Computed values

amorphous InGaZnO4, O atom (bonded to 1 In, 1 Ga and 2 Zn; 3.53 Å from the defect) at interstitial H (charge +1; as a hydroxyl; nearest metals Ga at 2.5 Å, Zn at 2.6 Å, Zn at 2.7 Å, In at 2.7 Å and Zn at 3.1 Å) by LAK on r2SCAN geometries (remark: such values missed their lab check; a learned potential made the glass) -> C_Q(¹⁷O) 3.11 MHz